vdW-DF-cx gives a 2D slab of SnPt2S2Te3Se (uniaxial strain of -2.4% parallel to the shortest primitive vector) (remark: doubtful) an electron affinity (EA) of 4.3 eV.

DFT-PBE gives a 2D slab of ordered Cd0.5Mg0.5Cl2 an electron affinity (EA) of 3.8 eV.

DFT (LDA) gives a 2D slab of ordered MoS0.5Se1.5 (uniaxial strain of +3.2% parallel to the shortest primitive vector) (remark: doubtful) an electron affinity (EA) of 3.9 eV.

HSE06@PBE predicts that a 2D slab of ZrPtSSe3 (remark: doubtful) has an electron affinity (EA) of 4.6 eV.

WC gives a 2D slab of NbWTaS6 an electron affinity (EA) of 5.8 eV.

PW91 predicts that a sheet of W2SSe3 (+2% uniaxial strain in its plane, at right angles to a shortest lattice vector) (remark: doubtful) has an electron affinity (EA) of 3.7 eV.

DFT-PBEsol gives a sheet of In2TeSe (+2% uniaxial strain in its plane, at right angles to a shortest lattice vector, other dimensions held) (remark: doubtful) an electron affinity (EA) of 4.3 eV.

r²SCAN+rVV10 predicts that a 2D slab of ordered Hf0.5Zr0.5SnSe4 has an electron affinity (EA) of 5.3 eV.

DFT-HSE06 predicts that a 2D slab of GeBi2Te4 (ε_biax = +3% in plane) (remark: doubtful) has an electron affinity (EA) of 5.4 eV.

DFT-PBEsol gives a 2D slab of Bi2SbAsSe3Te3 (remark: doubtful) an electron affinity (EA) of 4.8 eV.

revPBE gives a 2D slab of MoSe2 (ε_biax = +1% in plane) an electron affinity (EA) of 4.0 eV.

DFT-PBE gives a 2D slab of ordered Mg0.5Zn0.5Br2 an electron affinity (EA) of 3.3 eV.